First-principles data

Crystal & Symmetry & System & Theory & Remark & Result \\
\hline
Al₃Co₄Ti & P4/mmm, No. 123 & (110) biaxial strain, ε = -1.2% & DFT (r2SCAN) & - & calculated energy gap 0.0 eV \\
Ru6Al5Sn & Cmmm & on the lattice of Ru6Al5Ge & DFT (r2SCAN) & - & calculated energy gap 0.0 eV \\
YNi2Ga & P63/mmc & - & SCAN+rVV10 & doubtful: it includes the strain energy of another functional's geometry & ΔEf -0.6 eV per atom \\
Al₄PdPt₅Sr₂ & Cmmm, No. 65 & - & PET-OMat-S (machine-learned potential) & without LO-TO splitting & top zone-centre optical mode 385 cm⁻¹ \\
BiPSc₂ & P6₃/mmc, No. 194 & - & PET-OMat-S (machine-learned potential) & - & elastic constant C44 50.53 GPa; Hill-averaged Poisson ratio 0.317; longitudinal wave speed cL in a polycrystal 4.329 km s⁻¹; polycrystalline transverse sound velocity 2.241 km s⁻¹; θD from elastic constants 264.4 K \\
beta-tungsten & - & uniaxial strain ∥ [111]: +2%, transverse dimensions constant & DFT (r2SCAN) & doubtful: the average over energy may be far from the value at the Fermi level itself, and can even change the other way & electronic density of states near the Fermi level (within about 0.2 eV) 0.325 states/eV per atom \\
Ca₂F₂Te & P3̄m1, No. 164 & (112̄0) in-plane biaxial strain of -1.5%, no out-of-plane cell relaxation & MACE-MPA-0 (machine-learned potential) & - & total energy per atom referenced to zero strain 3.884 meV per atom; avg. in-plane stress (+ = tension) -2.045 GPa \\
HfN₄Ti₂V & R3m, No. 160 & - & PET-OMat-S (machine-learned potential) & - & elastic constant C44 171.1 GPa; Hill-averaged Poisson ratio 0.257; longitudinal wave speed cL in a polycrystal 7.478 km s⁻¹; polycrystalline transverse sound velocity 4.278 km s⁻¹; θD from elastic constants 657.7 K \\
Ge₄Mn & Fmmm, No. 69 & - & MACE-MPA-0 (machine-learned potential) & - & Voigt–Reuss–Hill shear modulus 34.31 GPa; isotropic Young's modulus in the Voigt–Reuss–Hill (VRH) scheme 88.90 GPa; highest phonon frequency at q = 0 for the cell used in the calculation 212.9 cm⁻¹; Hill-averaged Poisson ratio 0.295; longitudinal wave speed cL in a polycrystal 4.236 km s⁻¹; polycrystalline transverse sound velocity 2.283 km s⁻¹ \\
ordered InAs₀.₅Sb₀.₅ & F4̄3m, No. 216 & - & DFT (r2SCAN) & - & energy relative to the R3m ordering 0.120 meV per atom \\
CdZn7O8 & P3m1 & - & DFT (PBEsol) & - & calculated energy gap 0.1 eV \\
BiPd₆Zr & P4/mmm, No. 123 & - & DFT (PBEsol) & - & average volume per atom 16 Å³/atom \\